## NbCrN (P4/nmm), -1% uniaxial strain along [001]
GGA-PBEsol results
density of states N(E) averaged over approximately E$_{F}$ ± 0.2 eV: 0.382 states/eV per atom
E$_{strain}$: 1.819 meV per atom
uniaxial stress (+ tensile, − compressive): -5.132 GPa

## Sc$_{4}$CuAgGa$_{6}$ (Fmm2, #42)
GGA-PBEsol results
heat of formation: -0.58 eV atom⁻¹

## Mn$_{4}$Zn$_{3}$GaGe$_{4}$ (Amm2, #38)
GGA-PBEsol results
density of states N(E) averaged over approximately E$_{F}$ ± 0.4 eV: 0.447 states/eV per atom
spin polarization around the Fermi energy: -21.71 %
arithmetic mean of the Voigt and Reuss shear moduli: 63.40 GPa
Young's modulus (Voigt–Reuss–Hill average): 162.5 GPa
highest zone-center phonon frequency of the computed cell: 282.5 cm⁻¹
maximum local spin moment: 2.099 μB

## Mg2CdZnTeSe3 (Pmm2)
GGA-PBEsol results
remark: doubtful
hole conductivity effective mass (directional harmonic mean): 0.324 m_e

## SrRhF$_{6}$ (R$\bar{3}$, #148), lattice parameters set to CaRhF$_{6}$ values
SevenNet-l3i5 (machine-learned potential) results
lowest zone-center optical phonon frequency (negative if imaginary): 104.7 cm⁻¹

## CdHgZn$_{2}$Se$_{4}$ (P3m1, #156), +2.25% [11$\bar{2}$0]/[1$\bar{1}$00] shear strain
HSE results
calculated E$_{g}$^dir: 1.019 eV
E$_{strain}$: 0.789 meV per atom
τ: 0.428 GPa

## YAlN2 (P3m1)
rSCAN results
electron band mass: 0.27 m_e

## Pd$_{3}$Cd (Pm$\bar{3}$m, #221)
PBEsol+DMFT results
calculated energy gap: 0.00 eV

## Na$_{2}$CuTaS$_{4}$ (I$\bar{4}$2m, #121)
r²SCAN results
heat of formation: -1.07 eV atom⁻¹

## Hf2WAu (P4/mmm)
TPSS results
heat of formation: -0.27 eV atom⁻¹

## Ir$_{2}$CuNiAl$_{4}$ (C222, #21)
GGA-PBEsol results
density of states N(E) averaged over approximately E$_{F}$ ± 0.2 eV: 0.353 states/eV per atom
arithmetic mean of the Voigt and Reuss shear moduli: 95.82 GPa
Young's modulus (Voigt–Reuss–Hill average): 246.9 GPa
Poisson's ratio (Hill): 0.288
v$_{L}$ (polycrystal): 5.743 km/s
polycrystalline shear wave velocity: 3.133 km/s

## MgPb$_{2}$I$_{6}$ (C2/m, #12)
r²SCAN+D3(BJ) results
hole conductivity effective mass (directional harmonic mean): 0.714 m_e

## MgSc$_{2}$CAs (P4/mmm, #123)
HSE results
bulk modulus B: 104 GPa

## magnesium cyanamide (R$\bar{3}$m, #166)
N12 results
total-energy difference E − E_P63/mmc: -0.62 meV per atom

## ZrIn$_{3}$ (I4/mmm, #139), (001) plane strained biaxially by +2.4%
HSE results
remark: without LO-TO splitting
highest optical phonon frequency at Γ: 164 cm⁻¹

## SrMgAg$_{2}$In$_{2}$ (P$\bar{3}$m1, #164)
r²SCAN results
cell length a: 4.758 angstrom
c lattice constant: 7.614 angstrom
theoretical density: 6.200 g/cm^3
mean NN distance: 2.936 angstrom

## barium metasilicate (R$\bar{3}$m, #166), +2.4% (11$\bar{2}$0) biaxial strain, out-of-plane dimension fixed
PET-OMat-S (machine-learned potential) results
E$_{strain}$: 13.77 meV per atom
mean in-plane stress σ$_{∥}$ (positive = tensile): 7.024 GPa

## Ba$_{2}$AuSb (P4/mmm, #123)
r²SCAN results
density of states N(E) averaged over approximately E$_{F}$ ± 0.2 eV: 0.305 states/eV per atom
average band velocity magnitude at E$_{F}$: 5.228 10⁵ m/s
total-energy difference E − E_Fm$\bar{3}$m: 98.54 meV per atom

## NdTeSe$_{2}$O (P4/nmm, #129)
GGA-PBEsol results
theoretical density: 6.719 g/cm^3
mean NN distance: 2.536 angstrom
cell length a: 4.049 angstrom
c lattice constant: 13.44 angstrom
avg. NN distance at the Nd site (4 neighbors): 2.326 angstrom

## Be2Cd2SeTe3 (Fmm2)
optPBE-vdW results
polycrystalline shear wave velocity: 2.008 km/s
Debye temperature from elastic constants: 220.7 K

## ZnIn$_{2}$GeO$_{6}$ (R$\bar{3}$, #148)
r²SCAN results
atomic volume: 11.1 Å³/atom

## RbK2InCl4 (P2/m), +1.5% biaxial strain parallel to (001)
DFT-LDA results
atomic volume: 30.0 Å³/atom

## MgCdZnTe$_{3}$ (R3m, #160)
evGW0@PBEsol results
calculated energy gap: 2.06 eV

## aluminum niobate (I$\bar{4}$m2, #119), initial space group Imm2
GGA-PBEsol results
lowest zone-center optical phonon frequency (negative if imaginary): 168.9 cm⁻¹
⟨ε$_{∞}$⟩: 4.983
zero-frequency electronic refractive index (directional average): 2.232
n$_{e}$ − n$_{o}$: -0.020